Simulation summary

| crystal | system | method | remark | isotropic hyperfine parameter a(⁶⁹Ga) [MHz] | Ga-69 dipolar hyperfine constant A_dip (A∥ = A_iso + 2A_dip) [MHz] |
|---|---|---|---|---|---|
| α-GaN | point defect Os_{Ga}, charge +2, spin 1/2, about Cs symmetry, nucleus: Ga with 4 N at 1.93 to 2.03 Å, 3.27 Å from the atom with the most spin, mean of 2 alike | PBEsol on HSE06 geometries | the isotropic part lacks core polarization | 26.5 | 5.29 |